Calculated properties

crystal	space group	case	theory	remark	result	experiment
Hf₃N₄	No. 166	-	r²SCAN	-	mass per unit volume 10.39 g/cm³; cohesive energy per atom 7.31 eV/atom	Hf3N4 (cubic (c-Hf3N4), I-43d): density 13.06 g/cm³
Al₇CrO₁₂	No. 148	-	r²SCAN	-	cell volume per atom 9 A^3/atom	-
MgAl₂Ta₂WN₆	No. 63	-	r²SCAN	-	mass per unit volume 10.33 g/cm³; signed distance to the hull of all other phases (positive above) 73 meV/atom; cohesive energy per atom 6.41 eV/atom	-
β-CuGaO₂	-	-	DD-r2SCANH with spin-orbit coupling	-	difference between the lowest direct and fundamental band gaps (E_dir − E_g) in DD-r2SCANH 0.12 eV	-
MnPd2	Pnma	(013) surface	PET-MAD	-	machine learning force field (MLFF) energy of nondissociative CO₂ adsorption at MLFF-relaxed geometries -1.84 eV	-
CuAlBPN₄(112) surface	No. 82	-	r²SCAN	may be polar	surface energy σ 2.1 J m-2	-
ordered MgSe₀.₅S₀.₅	No. 166	-	r2SCAN+rVV10	-	formation energy from the elements -1.6 eV/atom	-
ordered K₀.₅Li₀.₅Sn	No. 2	-	r2SCAN+rVV10	-	net spin moment 0.0 μ_B/atom	-
FrLiAl₄Sb₂Te₄	No. 1	-	HSE06	-	calculated direct gap E_g^dir 1.81 eV; calculated energy gap including spin-orbit interaction 1.66 eV	-
Ruddlesden–Popper Sr₃Sn₂O₇(001) surface	No. 36	-	r²SCAN	-	E_vac − E_VBM 4.3 eV	-
Sr₄As₂O	No. 139	-	HSE06	-	calculated direct gap E_g^dir 1.91 eV	-
Sc2O3	C2/m	(100) surface	r2SCAN+rVV10	-	E_vac − E_VBM 6.8 eV	-